First-principles data

Within SevenNet-0 (machine-learned potential), ZrCoNiSi$_2$ (space group I$\bar{4}$m2) is found to have an elastic tensor component C$_{44}$ of 51.58 GPa, a Voigt-Reuss-Hill Poisson ratio ν$_{VRH}$ of 0.369, a longitudinal sound speed in the polycrystalline material of 6.061 km/s, a v$_t$ (polycrystal) of 2.757 km/s and a Debye temperature Θ$_D$ from the average sound velocity of 386.5 K.